First-principles data

Compound & Symmetry & Case & Functional & Result \\
\hline
CsGaTe₂ & I4/mcm & - & DFT (r2SCAN) & density 5.01 g/cm³; ΔE vs. competing phases 45 meV atom⁻¹; atomisation energy per atom 2.88 eV per atom \\
RbWO₃ & Fd3̄m & - & r2SCAN+rVV10 & largest atomic magnetic moment 0.47 μB; magnetisation μ_0M 0.16 T; absolute value of the spin polarization at E_F 100 %; min(E_non-FM) − E_FM 23 meV per magnetic atom \\
CsSc₈Te₁₀ & P3̄ & - & DFT (r2SCAN) & elastic shear modulus 29 GPa; modulus of elasticity 73 GPa \\
Na₂PdBr₂Cl₂ & Cmce & - & r2SCAN+rVV10 & incompressibility 19 GPa \\
NbZnAl₂ & P4/mmm & compare: mixture & DFT-PBEsol & PBEsol band gap 0.00 eV \\
In₇Te₁₀(112̄0) slab & R32 & - & r2SCAN+rVV10 & surface energy 0.3 J/m² \\
CaCoSi & Pnma & - & DFT (r2SCAN) & density 4.21 g/cm³; ΔE vs. competing phases 156 meV atom⁻¹; atomisation energy per atom 4.16 eV per atom; N(E_F) 0.62 per eV per atom \\
Ca₄LaAsTe₄ & I4/m & - & r2SCAN+rVV10 & incompressibility 45 GPa \\
Ni₂Pd & P2/m & - & DFT (r2SCAN) & V/N 12 A^3/atom \\
ordered CdTe₀.₅Se₀.₅ & Pmc2₁ & - & hybrid DFT (HSE06) & net magnetization 0.0 μ_B/atom \\
MgZn₇Sc₄Ti₈Ta₄O₄₀(100) slab & P2 & - & DFT (r2SCAN) & surface energy 1.0 J/m² \\
Pt₃AgSn₆(111) slab & I4/mmm & - & DFT (r2SCAN) & work function φ 4.3 eV \\
LiZn₂BS₄ & Pmc2₁ & - & hybrid DFT (HSE06) & calculated VBM–CBM gap 4.3 eV \\
GeSi7 & I-42m & - & r2SCAN+rVV10 & calculated VBM–CBM gap 0.7 eV \\
GdIn₁₇As₆Se₃₆ & P1 & - & r2SCAN+rVV10 & elastic shear modulus 11 GPa; modulus of elasticity 29 GPa \\
Ba₂₅PbF₅₄ & Imm2 & - & DFT (r2SCAN) & elastic shear modulus 23 GPa; modulus of elasticity 61 GPa \\